DFT results

* titanium disilicide (Cmcm), iodine trapped by the titanium vacancy, I adjacent to 10 Si and 3 Ti, one Si_Ti antisite formed by Si vacating its own site: r²SCAN I vibrational energy ħω (lowest of three modes, frozen host lattice) 17 meV, ħω_2 of I in the frozen host (ω$_1$ ≤ ω$_2$ ≤ ω$_3$) 20 meV, energy of the highest of the three local vibrational modes of I in a frozen host lattice 21 meV
* titanium monosilicide (Pnma), interstitial I, ground-state site, kick-out geometry with I on the Si site, I neighbors: 7 Ti and 4 Si, matrix Si shifted off-lattice: r²SCAN I vibrational energy ħω (lowest of three modes, frozen host lattice) 19 meV, ħω_2 of I in the frozen host (ω$_1$ ≤ ω$_2$ ≤ ω$_3$) 21 meV, energy of the highest of the three local vibrational modes of I in a frozen host lattice 22 meV